Computed values

[r2SCAN+rVV10] tetragonal LaOBr (001)/monoclinic Ga2O3 (100) stack: work of separation = 0.307 J/m², shortest distance across = 3.00 Å, interface dipole = -0.353 eV